First-principles data

Within PBEsol, a Cu-for-Pt substitution (Cu_Pt) (site 3 of 4) in triclinic Pt2PbO4 (P-1, #2) (1 in every 8 substituted) is found to have a substitutional energy of 0.2 eV.